Crystal; Space group; System; Method; Remark; Cell volume per atom [Å³ per atom]
FeMn₄CuS₈; #216; -; PBEsol; -; 15.2
SnSi2O6; C2; +2% uniaxial strain along [001]; rigid-ion Morse (force field); doubtful: it relaxed to a cell whose proportions differ from the given one's by over 8%; 15.1
AlCuMo₃Nb₃; #146; -; PBEsol; -; 15.6
TiHf₂C₃; #10; -3.6% (001) biaxial strain; PET-OMat-S (machine-learned potential); -; 11.2